| formula | symmetry | case | theory | remark | result |
|---|---|---|---|---|---|
| SrCaCuGe2Si | Fmmm | Ti substituting for Ca, 1 in 4 | DFT-HSE06 | - | average DOS within approximately ±0.4 eV of the Fermi level 0.150 states/eV per atom; spin polarisation of the electronic states near the Fermi level -4.14 %; total spin magnetic moment of the cell 1.94 Bohr magnetons; largest on-site spin moment 1.726 Bohr magnetons |
| Al2Ti2Hf | - | thin (100)-oriented layer, approximately 7 Å thick, indexed in the ordered unit cell, with Mg on the outermost Al sites | HSE12s | doubtful | net magnetic moment μ 0.30 μB per atom |
| (1 1 0) cubic ordered NbW0.5Mo0.5 surface | F-43m, No. 216 | thickness t = 4.5 Å | DFT (LDA) | doubtful | average DOS within approximately ±0.2 eV of the Fermi level 0.961 states/eV per atom |
| orthorhombic RhMoTi3 | Cmcm, No. 63 | - | DFT-r2SCAN | - | average DOS within approximately ±0.2 eV of the Fermi level 0.951 states/eV per atom |
| Mg2Cd4Se5Te | P3m1 | - | DFT-HSE06 | - | calculated largest eigenvalue gap in the neighborhood of the Fermi level 1.156 eV; calculated highest occupied to lowest unoccupied eigenvalue gap 1.156 eV |
| orthorhombic AuPdRhZr | Pmmm, No. 47 | Co(Pd) center, substituted fraction x = 1/8 | SG4 | - | average DOS within approximately ±0.4 eV of the Fermi level 0.145 states/eV per atom |
| cubic Ti6CSb2 | Fm-3m, No. 225 | - | SOGGA | - | average DOS within approximately ±0.2 eV of the Fermi level 1.012 states/eV per atom |
| hexagonal Cr6MgP4 | P-6m2, No. 187 | neutral Mg(Cr) center (11-fold site), supercell of 33 atoms | DFT-r2SCAN | doubtful: it relaxed to a cell whose proportions differ from the given one's by over 8% | average DOS within approximately ±0.4 eV of the Fermi level 0.587 states/eV per atom; spin polarisation of the electronic states near the Fermi level 11.21 %; total spin magnetic moment of the cell 32.36 Bohr magnetons; largest on-site spin moment 2.146 Bohr magnetons |
| trigonal Co3Si2 | P-3m1, No. 164 | Sb(Si) center, substituted fraction x = 1/12 | DFT-r2SCAN | - | a 3.768 Å; c-axis length 4.719 Å; mean distance between the dopant and its 8 nearest neighbours 2.430 Å; volume change per atom 3.188 % |
| tetragonal InCuMg2S4 | I-42m, No. 121 | Bi(S) center, substituted fraction x = 1/16 | DFT-HSE06 | doubtful: it includes the strain energy of another functional's geometry | substitution energy 3.63 eV |
| tetragonal ordered Sr0.5Ca0.5CrO4 | I-4m2, No. 119 | - | DFT-HSE06 | - | mean atomic volume 14.7 Å³ per atom |
| Ba4BiTeO | P21/m | neutral Ba vacancy (14-fold site), 28-atom cell | DFT-r2SCAN | - | mean outward displacement of first-shell atoms from the defect site 0.117 Å; displacement d_max of the most displaced host atom 0.370 Å |
| orthorhombic Co5CrWTi | Amm2, No. 38 | - | DFT-PBEsol | - | average DOS within approximately ±0.4 eV of the Fermi level 1.139 states/eV per atom; spin polarisation of the electronic states near the Fermi level 9.57 %; largest on-site spin moment 1.138 Bohr magnetons |
| Mn2Cu2N | P4/mmm | - | DFT-r2SCAN | - | net magnetic moment μ 1.48 μB per atom |
| NbNiTe5 | Cmcm | sheet, 1 layer | BEEF-vdW | - | average DOS within approximately ±0.2 eV of the Fermi level 0.327 states/eV per atom |
| hexagonal ordered ZrZnGa0.5Al0.5 | P-6m2, No. 187 | - | rev-vdW-DF2 | - | calculated band gap 0.00 eV |